Simulation summary

At the PBEsol+DMFT level, Ni6CuAu [No. 10] (superlattice with 1/1 periodicity) shows a largest lasting moment of a d shell in the paramagnet of 0.372 μB, a largest instantaneous moment of a d shell of 1.028 μB and a mass enhancement of the quasiparticles of 2.431.

According to hybrid DFT (HSE06), Mg3ZnS2Te2 [Pmm2] has a computed band gap of 2.27 eV.

According to DFT (LDA), YSn [No. 63] (remark: doubtful: it includes the strain energy of another functional's geometry) has a formation energy of -0.83 eV per atom.

According to DFT (r2SCAN), Mn6O [No. 162] has a density of states within about 0.4 eV of the Fermi level of 1.049 states/eV per atom.

At the r2SCAN+rVV10 level, LaWN2 [No. 123] (remark: doubtful: it includes the strain energy of another functional's geometry) shows a formation energy of -1.27 eV per atom.

According to DFT-PBEsol, SnPbTe2 [P-3m1] (3 + 3 superlattice) has a volume of 32.8 Å³ per atom.

At the PET-OMAD-S (machine-learned potential) level, ordered ZrTe0.5Se0.5 [No. 26] (superlattice with 1/1 periodicity) shows a formation energy of -1.11 eV per atom.

According to DFT-PBEsol, Li4Ni [I4/mmm] has a formation energy of 0.08 eV per atom.